{"compound": "WTi₂SiC₄", "space_group": "Pm", "system": "P dopant on a C site (next to 1 Si, 2 Ti and 1 W), 1 out of 16", "method": "r2SCAN meta-GGA", "energy of substitution [eV]": 0.2}
{"compound": "In₂Al₄N₅As", "space_group": "P3m1", "system": "Cd dopant on an In site (site 1 of 2), 1 out of 6", "method": "rev-vdW-DF2", "remark": "doubtful: it includes the strain energy of another functional's geometry", "energy of substitution [eV]": 0.3}
{"compound": "LiAgAl₂S₄", "space_group": "I4̄", "system": "P dopant on a S site, 1 out of 16", "method": "r2SCAN+D3(BJ)-ATM", "remark": "doubtful: it includes the strain energy of another functional's geometry", "energy of substitution [eV]": 2.7}
{"compound": "beta-MoSi₂", "system": "Br dopant on a Si site, 1 out of 18", "method": "r2SCAN meta-GGA", "energy of substitution [eV]": 5.5}
{"compound": "Zr5CoPb3", "space_group": "P63/mcm", "system": "Cu substituting for Co, 1 in 4", "method": "rev-vdW-DF2", "remark": "doubtful: it includes the strain energy of another functional's geometry", "energy of substitution [eV]": 0.2}
{"compound": "HfPtSi", "space_group": "Pnma", "system": "Bi dopant on a Si site, 1 out of 8", "method": "rev-vdW-DF2", "remark": "doubtful: it includes the strain energy of another functional's geometry", "energy of substitution [eV]": 3.7}
{"compound": "TiCoSi", "space_group": "P6̄2m", "system": "Nb dopant on a Ti site, 1 out of 9", "method": "DFT (PBEsol)", "energy of substitution [eV]": 0.5}
{"compound": "Zr₄RhCu₃", "space_group": "R3̄m", "system": "Pt dopant on a Rh site, 1 out of 4", "method": "DFT (PBEsol)", "energy of substitution [eV]": -0.4}